DFT results

compound & space group & method & result & experiment \\
\hline
scheelite-type silver perrhenate & - & DFT-HSE06 & theoretical Eg 3.61 eV & - \\
SrCu₂GaAl₂ & #63 & DFT-r2SCAN & imaginary part of the dielectric constant due to interband transitions at 0.5 eV 29; imaginary part of the dielectric constant due to interband transitions at 0.75 eV 24; imaginary part of the dielectric constant due to interband transitions at 1 eV 21; imaginary part of the dielectric constant due to interband transitions at 1.25 eV 35; imaginary part of the dielectric constant due to interband transitions at 1.5 eV 35; imaginary part of the dielectric constant due to interband transitions at 2 eV 29 & - \\
HfZrSbP & #164 & DFT-r2SCAN & imaginary part of the dielectric constant due to interband transitions at 3 eV 17; imaginary part of the dielectric constant due to interband transitions at 5 eV 8.9 & - \\
TlSrSeBr & R3m & r²SCAN+rVV10 shifted to the HSE06 gap & long-wavelength refractive index 2.22; electronic dielectric constant 4.92; refractive index n (λ = 589 nm) 2.35; optical birefringence (λ → ∞) 0.006; Δn at 589 nm 0.003; Abbe no. 12 & - \\
C22H38Cl2O8P2Pt & P-1 & r²SCAN+rVV10 & dNN(H–C) 1.09 Å; dNN(C–O) 1.42 Å; dNN(P–O) 1.61 Å; dNN(Pt–Cl) 2.32 Å & - \\
Sc5Au2Sb & I4/mcm & DFT-r2SCAN & K0 81 GPa & - \\
BaLaAg₄ & #47 & DFT-r2SCAN & hyperbolic bandwidth 0.00 eV; mean ε2 over 800–2500 nm (interband only, no Drude term) 30 & - \\
LaF3 & Pmmn & DFT-r2SCAN & B/G 2.61; longitudinal sound velocity 4.37 km s⁻¹; transverse acoustic velocity 2.20 km s⁻¹; average speed of sound 2.47 km s⁻¹; Debye characteristic temperature 315 K; glass limit of κ_lat 0.90 W/(m K) & LaF3 (hexagonal, P-3c1): Debye temperature 392 K \\
Ca₂Zn₆Sn & #164 & DFT-r2SCAN & reflectance (λ = 450 nm) 64 %; reflectance (λ = 550 nm) 71 %; reflectance (λ = 633 nm) 75 %; reflectance (λ = 650 nm) 75 % & - \\
Na₅Nd₄Ge₄O₁₆F & #82 & DFT-r2SCAN & mean Bader effective charge QB of Na 0.89 e; mean Bader effective charge QB of Nd 2.26 e; mean Bader effective charge QB of Ge 2.39 e; mean Bader effective charge QB of O -1.39 e; mean Bader effective charge QB of F -0.85 e & - \\
BaYPd₂P₂ & #164 & DFT-r2SCAN & main component Vzz of the EFG tensor at P -4.25 ×10²¹ V/m²; ηQ(P) 0.00 & - \\
Ge11Si18P3 & P1 & DFT-r2SCAN & plasma frequency 1.62 eV; √⟨v_F²⟩ 3.16 ×10⁵ m/s; electrical resistivity times electron MFP 63.2 ×10⁻¹⁶ Ω m²; plasma frequency along the direction where it is lowest 1.35 eV; maximum plasma frequency 1.88 eV; best-axis ρλ 50.3 ×10⁻¹⁶ Ω m² & - \\
LaAu₂Al & #166 & DFT-r2SCAN & imaginary part of the dielectric constant due to interband transitions at 0.5 eV 79; imaginary part of the dielectric constant due to interband transitions at 0.75 eV 51; imaginary part of the dielectric constant due to interband transitions at 1 eV 26; imaginary part of the dielectric constant due to interband transitions at 1.25 eV 16; imaginary part of the dielectric constant due to interband transitions at 1.5 eV 10; imaginary part of the dielectric constant due to interband transitions at 2 eV 7.5 & - \\
BaCa₃ & #225 & DFT-r2SCAN & number of electrons in occupied 5p states per Ba atom 6.0; DOS-weighted average of E − EF over occupied Ba 5p states -14.37 eV & - \\
Ga3ZrCl7 & Cm & r²SCAN+rVV10 & average volume per atom 26.9 Å3/atom & - \\
LaNiIn₃ & #107 & DFT-r2SCAN & K0 74 GPa & - \\
La₂Ni₃RhGa₄ & #115 & DFT-r2SCAN & avg. Bader vol. (La) 21.0 Å^3; avg. Bader vol. (Ni) 16.3 Å^3; avg. Bader vol. (Rh) 20.2 Å^3; avg. Bader vol. (Ga) 16.2 Å^3 & - \\
Zr₂NiSi₃ & #69 & DFT-r2SCAN & imaginary part of the dielectric constant due to interband transitions at 0.5 eV 59; imaginary part of the dielectric constant due to interband transitions at 0.75 eV 42; imaginary part of the dielectric constant due to interband transitions at 1 eV 36; imaginary part of the dielectric constant due to interband transitions at 1.25 eV 28; imaginary part of the dielectric constant due to interband transitions at 1.5 eV 22; imaginary part of the dielectric constant due to interband transitions at 2 eV 22 & - \\
Ta₂Ir₂InSb & #122 & DFT-r2SCAN & electron DOS mass mde 0.49 m₀; effective density of states for electrons at T = 300 K 8.6e+18 cm⁻³; splitting between the lowest and second-lowest conduction bands 0.00 eV; mh* 0.51 m₀; DOS effective mass m*_DOS (holes) 0.87 m₀; Nv at 300 K 2e+19 cm⁻³ & - \\
SrPb₂IrO₆ & #14 & DFT-r2SCAN & number of electrons in occupied 6s states per Pb atom 1.8; DOS-weighted average of E − EF over occupied Pb 6s states -6.65 eV; number of electrons in occupied 6p states per Pb atom 1.0; DOS-weighted average of E − EF over occupied Pb 6p states -3.59 eV; number of electrons in occupied 5d states per Ir atom 6.1; DOS-weighted average of E − EF over occupied Ir 5d states -4.98 eV & - \\
BaHgPaCl₆ & #163 & r²SCAN+rVV10 & modulus of the chlorine nuclear quadrupole coupling e²Qq/h 5.68 MHz; highest-frequency Cl NQR line 2.97 MHz & - \\
Ni3InTe2 & I4/mmm & DFT-r2SCAN & electronic density of states N(EF) with SO coupling 0.48 per eV per atom & - \\
BaGeN2 & Cmce & DFT-HSE06 & theoretical smallest valence-to-conduction band separation at the same k-point 3.41 eV; theoretical E_gap with SO coupling 3.41 eV & - \\
RaB₄S₇ & #31 & DFT-r2SCAN & average volume per atom 17.2 Å3/atom & - \\
In₄I₃Cl & #65 & r²SCAN+rVV10 & dNN(In–Cl) 3.17 Å; dNN(In–I) 3.38 Å & - \\
zinc oxysulfate & #63 & DFT-r2SCAN & main component Vzz of the EFG tensor at S -0.23 ×10²¹ V/m²; ηQ(S) 0.55; modulus of the sulfur nuclear quadrupole coupling e²Qq/h 0.390 MHz; highest-frequency S NQR line 0.205 MHz & - \\
Cu₂MnSiS₄ & #121 & DFT-HSE06 & theoretical Eg 2.86 eV & - \\
Ca₂Zn₄Ga₃Si & #115 & DFT-r2SCAN & imaginary part of the dielectric constant due to interband transitions at 0.5 eV 43; imaginary part of the dielectric constant due to interband transitions at 0.75 eV 28; imaginary part of the dielectric constant due to interband transitions at 1 eV 21; imaginary part of the dielectric constant due to interband transitions at 1.25 eV 14; imaginary part of the dielectric constant due to interband transitions at 1.5 eV 12; imaginary part of the dielectric constant due to interband transitions at 2 eV 20 & - \\
Tl₂RaO₂ & #166 & r²SCAN+rVV10 & me* (∥ ab) 0.30 m₀; electron mass parallel to the c-axis 0.15 m₀ & - \\
HgZnS₂ & #156 & DFT-r2SCAN & electron DOS mass mde 0.11 m₀; effective density of states for electrons at T = 300 K 9.7e+17 cm⁻³; splitting between the lowest and second-lowest conduction bands 1.87 eV; mh* 1.1 m₀; DOS effective mass m*_DOS (holes) 1.8 m₀; Nv at 300 K 5.9e+19 cm⁻³ & - \\
Li₂CaMnI₆ & #146 & DFT-HSE06 & theoretical smallest valence-to-conduction band separation at the same k-point 4.31 eV; theoretical E_gap with SO coupling 3.93 eV & - \\
La6Ge3S14 & P3 & DFT-r2SCAN & me* (∥ ab) 1.4 m₀; electron mass parallel to the c-axis 0.66 m₀ & - \\